DFT results

gadolinium tungsten oxide Gd2W4O15 (P21/c, no. 14), interstitial Si / r²SCAN / ΔV_rel(Si_i): -13.4 Å3 / change in total magnetic moment of the cell on adding one Si atom: 2 μB